DFT results

Compound; Space group; Method; V/N [A^3/atom]
TiKAs2; P63/mmc, #194; DFT-r2SCAN; 24.1
Be2LiBO4; Pc, #7; DFT-r2SCAN; 7.0
Ba4NaSiS4; I-4, #82; r2SCANh; 31.7
BiBeSrH; P-3m1, #164; DFT-r2SCAN; 20.4
CoFeWTaGeSi; Pmm2, #25; DFT-r2SCAN; 14.6
In2ZnGeN4; P-4, #81; DFT-r2SCAN; 13.4
LiTi3O4; C2/m; DFT-r2SCAN; 9.1
Ta3IrIn3Bi8SbO28; P1, #1; DFT-HSE06; 14.2